Calculated properties

- MgCu2 [P63/mmc], neutral magnesium monovacancy (V_Mg), supercell size: 36 atoms: r2SCAN meta-GGA DOS within ~0.4 eV of E_F 0.369 states/eV per atom
- Ta2WTiC4, (100)-oriented film, with a thickness of about 9 Å: DFT (PBEsol) (remark: doubtful) DOS within ~0.2 eV of E_F 0.406 states/eV per atom
- V2CAs2 [R-3m], 2D sheet, layer number N = 1: mBEEF E_vac − E_F 5.31 eV
- InAl7As7Sb [Cm], neutral Al-on-As antisite (site 1 of 7), 48-atom cell: RS-DDH net spin magnetic moment per cell 2 μB, largest on-site spin moment 0.186 μB
- Tm2Au2In [P4/mbm]: SCAN+rVV10 calculated band-gap energy 0.00 eV
- Pb7S3Se3Te [Cm], neutral selenium monovacancy (V_Se) (site 2 of 3), 42 atoms per supercell, pure elements as reference: HSE06 hybrid DFT ΔE_f 2.38 eV
- Ca2VMnO7 [Cm], neutral oxygen monovacancy (v_O) (site 1 of 5), supercell size: 33 atoms: DFT (PBEsol) calculated gap between the highest occupied and lowest unoccupied levels 0.333 eV
- ordered Ga2GeSe0.5S0.5 [I-4]: r2SCAN meta-GGA reciprocal of the direction-averaged inverse hole effective mass 0.213 m_0, arithmetic mean of the Voigt and Reuss shear moduli 36.86 GPa, VRH Young's modulus 92.83 GPa, Γ-point frequency of the computational cell's topmost phonon branch 302.8 cm^-1, Poisson's ratio (Voigt–Reuss–Hill average) 0.259, longitudinal acoustic velocity (polycrystalline average) 4.846 km s⁻¹
- MgCr5S8 [I-4m2], neutral Cr vacancy (6-fold site), 28-atom cell: HISS net spin magnetic moment per cell 26 μB, largest on-site spin moment 3.065 μB
- Pb4Se3Te [P4/mmm], (110) surface, 12.4 Å film: HSE06 hybrid DFT avg. NN distance r_NN 2.882 Å, slab thickness between the outermost nuclei 10.01 Å, shortest interatomic contact 2.812 Å
- TiNb4Mo5(110) slab [P4/mmm], 6.8 Å thick film: HSE06 hybrid DFT calculated band-gap energy 0.00 eV
- SrW2O6(010) slab [C2/m], 17.6 Å thick film: r2SCAN meta-GGA surface energy 1.01 J m⁻²
- Zr5Ge2Sb [Fmmm]: r2SCAN meta-GGA lattice parameter a 10.12 Å, lattice constant b 10.12 Å, c 12.88 Å
- MgMn2Cl6 [C2/m], 2D sheet, 2L: HSE06 hybrid DFT (remark: not the ground state) largest on-site spin moment 4.612 μB
- YbGa(110) slab [Pm-3m], 12.4 Å thick film: DFT (PBEsol) (remark: doubtful: two programs disagree under PBEsol) surface energy 0.89 J m⁻²
- RbMgBi [P4/nmm], antimony-on-bismuth substitution (Sb_Bi), 1-in-8 replacement: r2SCAN0 calculated max. energy gap near E_F 1.839 eV, calculated gap between the highest occupied and lowest unoccupied levels 1.839 eV